Q: What does LAK on r2SCAN geometries give for an O atom (bonded to 1 In, 1 Ga and 2 Zn; to 1 In, 1 Ga and 1 Zn without the defect; 3.62 Å from the defect) at interstitial H (charge +1; as a hydroxyl; nearest metals Ga at 2.4 Å, Zn at 2.6 Å, Ga at 2.6 Å, Ga at 3.1 Å and Zn at 3.1 Å) in glassy InGaZnO₄ (remark: such values missed their lab check; a learned potential made the glass)?
A: The ¹⁷O quadrupolar coupling constant C_Q is -2.96 MHz.

Task: estimate the GGA-PBEsol result for the band of the O-H stretch of OH bonded to Hf (the 3rd highest in wavenumber of 3 such; one mode per cell) at the reacting site before the step Hf-O-H* + HfCl4 → Hf-O-HfCl3* + HCl (earlier: HfCl4 binds at O-H and loses Cl as HCl, then H2O replaces the grafted group's Cl with OH, releasing HCl (three times)) on (101)-oriented alpha-cristobalite SiO₂ with 4.9 Q3 Si-OH surface sites per nm² (supercell cross-section 1.6 nm²) (remark: not checked against measurements).
Answer: out-of-plane IR intensity per cell 23 km/mol